crystal	symmetry	system	functional	result
Mg2CaSb2	P-3m1	-1.5% biaxial strain in the (0001) plane, other dimensions held	WC	calculated minimum vertical band gap 1.628 eV
SnS	P4_2/mmc	-	DFT-LDA	DOS within ~0.2 eV of EF 0.498 states/eV per atom; average electron speed at the Fermi level 5.089 10⁵ m/s